Calculated properties

Within r2SCAN+rVV10 with HSE06 band edges, a Mg atom occupying a Ga lattice site (MgGa) in Ag2GaAlSe4 [I-4] is found to have an E(0/-) - E_VBM of 0.06 eV and an E_CBM - E(0/-) of 1.82 eV.
Within HSE06, a native P interstitial (P(i)) in LiBeP [P4/nmm] is found to have an E(+/-) - E_VBM of 0.72 eV and an E_CBM - E(+/-) of 1.05 eV.
Within r²SCAN, a S–Ca defect pair (SN–CaGa) in GaN is found to have an E(+/0) - E_VBM of -0.04 eV.
Be on B's site in Mg3BN3 [P63/mmc] was studied in r2SCAN with HSE06 band edges (remark: further charges may be stable), where its E(0/-) - E_VBM equals 0.80 eV and its E_CBM - E(0/-) equals 1.74 eV.
Within HSE06, a native F interstitial (F(i)) in SrCaF4 [R-3m] is found to have an E(+/0) - E_VBM of 0.62 eV, an E_CBM - E(+/0) of 8.42 eV, an E(0/-) - E_VBM of 1.86 eV and an E_CBM - E(0/-) of 7.18 eV.
Within HSE06, a Mg atom occupying a La lattice site (MgLa) in LaPS4 [I4_1/acd] (site at 0 0.25 0.38, multiplicity 8, Wyckoff letter a) (remark: further charges may be stable) is found to have an E(+/-) - E_VBM of 0.79 eV and an E_CBM - E(+/-) of 2.75 eV.
Within HSE06, a Si atom occupying an Al lattice site (SiAl) in Ag2Al2Te3Se [C2] (remark: further charges may be stable) is found to have an E(+/-) - E_VBM of 1.58 eV and an E_CBM - E(+/-) of 0.49 eV.
Within HSE06, a vacancy on the Zn sublattice (v(Zn)) in alpha-Zn2V2O7 [C2/c] is found to have an E(4+/3+) - E_VBM of 0.06 eV, an E_CBM - E(4+/3+) of 3.97 eV, an E(3+/2+) - E_VBM of 0.13 eV, an E_CBM - E(3+/2+) of 3.90 eV, an E(2+/+) - E_VBM of 0.46 eV and an E_CBM - E(2+/+) of 3.58 eV.